Calculated properties

We ran r2SCAN on TiZr3As4 (No. 156) (at 5 gigapascals) and found that its D(E) averaged from about 0.2 eV below to about 0.2 eV above EF is 0.333 states/eV per atom.

We ran r2SCAN-L on AuIr3Y4 (No. 123) (remark: doubtful) and found that its D(E) averaged from about 0.2 eV below to about 0.2 eV above EF is 0.467 states/eV per atom.